compound, symmetry, case, theory, result
Fe5Co3PdNi, "P4mm, no. 99", "(110) face, d_slab = 7.6 Å", HISS, calculated bandgap 0.0 eV
NaLiTe, Pnma, "(010) surface, 11.4 Å film", DFT-r2SCAN, surface formation energy 0.4 J m⁻²